Calculated properties

crystal; symmetry; system; theory; remark; result
LaBrI2; #11; -; r2SCAN meta-GGA; -; volume per atom 37 Å³ per atom
AlNaPH; #186; neutral Cu_i center, 72-atom cell; r2SCAN+D3(BJ); doubtful; "cell spin magnetic moment 0.148 Bohr magnetons; largest on-site spin moment 0.001 Bohr magnetons"